Computed values

unsupported 6-cation-layer (001) slab cleaved from ferroelectric o-Hf0.5Zr0.5O2 (Pca21), polar c axis, alternating Hf and Zr planes, 2 O per 26 Å² cell on each surface replaced by 2 F apiece, surfaces labeled by the as-cut polarization
functional: one-shot HSE06 on r²SCAN+rVV10 orbitals and geometries
remark: not checked against measurements
energy of the crystal that it was cut from relative to the bulk monoclinic (P21/c) phase: 66.7 meV per cation

a free-standing (011) film of 4 cation layers cut from polar orthorhombic (Pca21) ZrO2, polar axis c, bare, faces named by its polarization as cut
functional: r²SCAN on r²SCAN+rVV10 geometries
remark: not checked against measurements
energy of the crystal that it was cut from relative to the bulk monoclinic (P21/c) phase: 50.0 meV per cation

a free-standing (011) film of 8 cation layers cut from polar orthorhombic (Pca21) HfO2, polar axis c, with 4 H2O taken up on each face per 37 Å² cell
functional: one-shot HSE06 on r²SCAN+rVV10 orbitals and geometries
remark: not checked against measurements
energy of the crystal that it was cut from relative to the bulk monoclinic (P21/c) phase: 71.9 meV per cation